Simulation summary

Formula, Symmetry, Case, Functional, Result
Pd4Tl3, R-3, -, HSE06, D(E) averaged from about 0.4 eV below to about 0.4 eV above EF 0.287 states/eV per atom
Hf2VTiO8, C222, -, PBEsol, D(E) averaged from about 0.4 eV below to about 0.4 eV above EF 0.289 states/eV per atom; electron spin polarization in an energy window around EF 90.38 %; maximum atom-resolved spin moment 0.919 Bohr magnetons
Nb2MoAl, Pm-3m, -, PBEsol, D(E) averaged from about 0.4 eV below to about 0.4 eV above EF 0.781 states/eV per atom; configurational energy (Fm-3m ordering taken as zero) -55.70 meV atom⁻¹
Ba3CaIr2O8, P-3m1, -, LDA, D(E) averaged from about 0.4 eV below to about 0.4 eV above EF 0.432 states/eV per atom; maximum atom-resolved spin moment 0.000 Bohr magnetons
PdRu6Sn4, P3m1, -, r²SCAN, D(E) averaged from about 0.4 eV below to about 0.4 eV above EF 0.721 states/eV per atom; electron spin polarization in an energy window around EF -13.14 %; maximum atom-resolved spin moment 1.458 Bohr magnetons
CoIn2, Fddd, at 10 GPa, r2SCAN+rVV10, D(E) averaged from about 0.4 eV below to about 0.4 eV above EF 0.798 states/eV per atom
Pt5Se8Te2, P3m1, -, r2SCAN+rVV10, D(E) averaged from about 0.4 eV below to about 0.4 eV above EF 0.283 states/eV per atom
Sn2Si5C6Ge, R3m, at 5 GPa, PBEsol, D(E) averaged from about 0.4 eV below to about 0.4 eV above EF 0.106 states/eV per atom
CrAu5, C2/m, -2% uniaxial strain along [001], BEEF-vdW, D(E) averaged from about 0.4 eV below to about 0.4 eV above EF 0.390 states/eV per atom; maximum atom-resolved spin moment 3.681 Bohr magnetons
Sc3SnN2, P63/mmc, -, HSE06, D(E) averaged from about 0.4 eV below to about 0.4 eV above EF 0.193 states/eV per atom; VRH shear modulus G 104.0 GPa; Young's modulus (Voigt–Reuss–Hill average) 250.8 GPa; elastic tensor component C11 292.3 GPa; elastic tensor component C12 79.00 GPa; elastic tensor component C13 62.76 GPa
GdCo2Ge2, I4/mmm, -, PBEsol+SOC, D(E) averaged from about 0.4 eV below to about 0.4 eV above EF 0.751 states/eV per atom; maximum atom-resolved spin moment 6.772 Bohr magnetons; maximum on-site orbital magnetic moment (absolute value) 0.049 Bohr magnetons
CoAuCuBi3, P-3m1, at 1.5 GPa, mTASK, D(E) averaged from about 0.4 eV below to about 0.4 eV above EF 0.524 states/eV per atom
Fe2OTeCl2, Pmmn, at 1 GPa, r2SCAN+rVV10, D(E) averaged from about 0.4 eV below to about 0.4 eV above EF 0.424 states/eV per atom; electron spin polarization in an energy window around EF -10.95 %
YB12 (yttrium dodecaboride), Fm-3m, on the lattice of UB12, r2SCAN-L, D(E) averaged from about 0.4 eV below to about 0.4 eV above EF 0.076 states/eV per atom
InGa2Se4, Pm, -, LDA, D(E) averaged from about 0.4 eV below to about 0.4 eV above EF 0.176 states/eV per atom
Sc3As2Se, P63/mmc, -1.5% uniaxial strain along [0001], r²SCAN, D(E) averaged from about 0.4 eV below to about 0.4 eV above EF 0.306 states/eV per atom; elastic strain energy 1.963 meV atom⁻¹; stress along the uniaxial loading direction (positive for tension) -2.002 GPa